| Compound | Symmetry | System | Method | Distance between the titanium and hydrogen atoms in the most energetically favorable arrangement found [Å] |
|---|---|---|---|---|
| Cu | No. 225 | Ti_Cu-H_i pair, supercell with 108 lattice sites | r²SCAN | 1.96 |
| intermetallic CuAl2 | No. 140 | Ti_Al-H_i pair, structure: θ phase, supercell size: 96 sites | r²SCAN | 1.87 |